monoclinic LaAuS2 [No. 7], Se_S (next to 2 Au), 1-in-16 replacement
functional: vdW-DF
remark: doubtful: it includes the strain energy of another functional's geometry
substitution energy: 0.6 eV

V2Sn [I4/mmm]
functional: PBEsol
formation energy: -0.1 eV/atom

rhombohedral Mg3Al2Se6 [No. 146], neutral Al_Mg, 33-site supercell
functional: HSE06
computed widest gap near the Fermi level: 2.289 eV
computed gap between filled and empty levels: 0.340 eV
net spin moment of the cell: 1 μB
largest spin moment on one atom: 0.180 μB

monoclinic Rb2BaSn2Se4 [No. 12], (010) surface plane, 8.5 Å slab
functional: HSE12
computed band gap: 2.1 eV

Sb2S3, ultrathin sheet
functional: PBEsol
lattice constant a: 3.808 Å
lattice constant b: 10.74 Å
height between the outermost atoms: 4.962 Å

tetragonal Yb2PdPt5 [No. 139]
functional: r2SCAN
formation energy: -0.8 eV/atom

triclinic Ag2CuAsO4 [No. 1], S_O (site 3 of 4), 1-in-16 replacement
functional: PBEsol
substitution energy: 1.4 eV

tetragonal SrCa2Zn3 [No. 123], (101) surface plane, 10.5 Å slab
functional: r2SCAN
work function: 2.9 eV